Calculated properties

Crystal & Space group & Case & Functional & Result & experiment \\
\hline
fergusonite lutetium tantalate & C2/c, monoclinic & Sc_Lu defect, 1 in every 4 substituted & r²SCAN & cell parameter a 6.893 angstrom; b-axis lattice constant 10.79 angstrom; c 5.015 angstrom; average of the 8 shortest interatomic distances from the doping site 2.272 angstrom; relative change in volume per atom -1.780 % & - \\
NiAl12 & Im-3 & - & r²SCAN & cell parameter a 7.445 angstrom & - \\
RuRhCo & P3m1, trigonal & Pd_Rh defect, 1 in every 9 substituted & PBEsol & cell parameter a 2.627 angstrom; c 6.321 angstrom; average of the 12 shortest interatomic distances from the doping site 2.650 angstrom; relative change in volume per atom 0.290 % & - \\
Pt5Pd3 & R-3m & Au substituting for Pd, 1 in 12 & PBEsol & cell parameter a 5.515 angstrom; c 13.56 angstrom; average of the 12 shortest interatomic distances from the doping site 2.779 angstrom; relative change in volume per atom 0.528 % & - \\
Sr2AgGa3 & Fmmm, orthorhombic & - & r²SCAN & cell parameter a 8.659 angstrom; b-axis lattice constant 9.080 angstrom; c 15.68 angstrom & - \\
Pd7In & Fm-3m, cubic & Ga_In defect, 1 in every 4 substituted & r²SCAN & cell parameter a 7.873 angstrom; average of the 12 shortest interatomic distances from the doping site 2.741 angstrom; relative change in volume per atom -1.073 % & - \\
YCuP & I41md & Ca substituting for Y, 1 in 10 & r²SCAN & cell parameter a 3.929 angstrom; c 13.68 angstrom; average of the 12 shortest interatomic distances from the doping site 3.028 angstrom; relative change in volume per atom 0.414 % & - \\
AgHg2InTe4 & I-42m & Al substituting for Hg, 1 in 8 & r²SCAN & cell parameter a 6.596 angstrom; c 12.78 angstrom; average of the 4 shortest interatomic distances from the doping site 2.658 angstrom; relative change in volume per atom -0.374 % & - \\
LaPdCd & P-62m, hexagonal & - & r²SCAN & cell parameter a 7.755 angstrom; c 4.131 angstrom; D_calc 8.284 g/cc; nearest-neighbor distance averaged over all atoms 2.953 angstrom; min. internuclear distance 2.808 angstrom & - \\
ZrSnS3Se & Imm2, orthorhombic & Nb_Sn defect, 1 in every 4 substituted & r²SCAN & cell parameter a 7.441 angstrom; b-axis lattice constant 7.510 angstrom; c 10.53 angstrom; average of the 6 shortest interatomic distances from the doping site 2.497 angstrom; relative change in volume per atom -0.901 % & - \\
Ti5Te4 & I4/m, tetragonal & - & r²SCAN & cell parameter a 10.19 angstrom; c 3.760 angstrom & a = 10.164, c = 3.772 Å (tetragonal) \\
NiAu2Zn3 & P4/mmm & - & r²SCAN & cell parameter a 3.007 angstrom; c 9.475 angstrom; D_calc 12.57 g/cc; nearest-neighbor distance averaged over all atoms 2.611 angstrom; avg. distance from Au to its 13 NNs 2.837 angstrom & - \\